Computed values

A neutral interstitial Cu atom in Ta2ScLaO8 [Cm] (24-atom cell) was studied in DFT-PBE, where its largest displacement magnitude among host-lattice atoms equals 0.316 angstrom.
A neutral interstitial F atom in germanium (Ge) [R-3m] (under +2% of biaxial strain in the (111) plane, 32-atom cell) was studied in DFT-PBE, where its largest displacement magnitude among host-lattice atoms equals 0.060 angstrom.
Within DFT-PBE, neutral interstitial O in rutile tin(IV) oxide [P4_2/mnm] (24-atom cell) is found to have a largest displacement magnitude among host-lattice atoms of 0.726 angstrom.
Within DFT-PBE, a neutral missing O atom in rhombohedral bismuth iron oxide [R3c] (30-atom cell) is found to have a largest displacement magnitude among host-lattice atoms of 0.258 angstrom.
Within DFT-PBEsol, a neutral interstitial O atom in Zn2CdS2Se [P3m1] (24-atom cell) is found to have a largest displacement magnitude among host-lattice atoms of 0.615 angstrom.
A neutral missing O atom (site 1 of 7) in Ti2La2SiO9 [C2/m] (28-atom cell) was studied in DFT-PBEsol, where its largest displacement magnitude among host-lattice atoms equals 0.521 angstrom.
Within DFT-r2SCAN, a neutral He interstitial in ThAu2 [P6/mmm] (36-atom cell) is found to have a largest displacement magnitude among host-lattice atoms of 0.330 angstrom.
Within DFT-PBE, a neutral C interstitial in Li2RhPtGa4 [R-3m] (32-atom cell) is found to have a largest displacement magnitude among host-lattice atoms of 0.584 angstrom.
Within DFT-PBEsol, a neutral interstitial H atom in W4Ge3Si5 [Cm] (36-atom cell) is found to have a largest displacement magnitude among host-lattice atoms of 0.195 angstrom.
Within DFT-PBEsol, a neutral interstitial B atom in elemental lithium (Li) [Fm-3m] (36-atom cell) is found to have a largest displacement magnitude among host-lattice atoms of 0.694 angstrom.
Neutral interstitial N in KH2N [P2_1/m] (32-atom cell) was studied in DFT-r2SCAN, where its largest displacement magnitude among host-lattice atoms equals 1.039 angstrom.
Neutral interstitial Si in Cu2Sr2SiGe [Pmm2] (24-atom cell) was studied in DFT-PBEsol, where its largest displacement magnitude among host-lattice atoms equals 2.685 angstrom.